{"compound": "gas-phase reaction Rh(MeCp)(CO)2 → Rh(CO)2 + MeCp", "method": "PBE0-D3(BJ)", "shortest Rh-C distance to the leaving ligand in the reactant [Å]": 2.242, "longest Rh-C distance to the leaving ligand in the reactant [Å]": 2.286, "total Wiberg-Mayer bond order to the leaving ligand": 0.95, "Bader charge on the leaving ligand in the reactant [e]": -0.17, "electronic dissociation energy to unrelaxed fragments [kJ/mol]": 407}
{"compound": "gas-phase reaction Rh(C5Me5)(chd) → Rh(chd) + C5Me5", "system": "chd: 1,3-cyclohexadiene", "method": "PBE0-D3(BJ)", "shortest Rh-C distance to the leaving ligand in the reactant [Å]": 2.191, "longest Rh-C distance to the leaving ligand in the reactant [Å]": 2.258, "total Wiberg-Mayer bond order to the leaving ligand": 1.14, "Bader charge on the leaving ligand in the reactant [e]": -0.19, "electronic dissociation energy to unrelaxed fragments [kJ/mol]": 481}